Simulation summary

Compound, Symmetry, Functional, λ
TiWC2, "R-3m, #166", linear response in PBEsol, 0.81